Compound  System  Theory  Remark  Result
amorphous InGaZnO4 (cooled at 270 K/ps)  Ga atom (bonded to 5 O; to 4 O without the defect; 3.33 Å from the defect) at an O vacancy (charge +2; the missing O was bonded to 1 Ga and 2 Zn; nearest metals Zn at 2.2 Å, Zn at 2.4 Å, Ga at 2.5 Å, Ga at 2.7 Å and Ga at 2.7 Å)  r2SCAN meta-GGA  such values missed their lab check; a learned potential made the glass; includes a lasting rearrangement of the glass  C_Q(⁷¹Ga) 27.7 MHz; electric-field-gradient (EFG) asymmetry η 0.77
amorphous Ga2O3  Ga atom (bonded to 4 O; 3.86 Å from the defect) at interstitial H (charge -1; as H on metal; nearest metals Ga at 1.5 Å, Ga at 2.3 Å, Ga at 3.0 Å, Ga at 3.4 Å and Ga at 3.5 Å)  LAK on r2SCAN geometries  such values missed their lab check; a learned potential made the glass; usually not the lowest form at this charge; includes a lasting rearrangement of the glass  C_Q(⁷¹Ga) -12.9 MHz